Calculated properties

formula & space group & system & method & density of states N(E) averaged over approximately EF ± 0.4 eV [states/eV per atom] & E(ε) − E(0) [meV per atom] & longitudinal stress in uniaxial tension (+) or compression (−) [GPa] \\
\hline
TaNb2N3 & P21/m & +1% uniaxial strain along [001] & PBEsol & 0.407 & 0.781 & 2.512 \\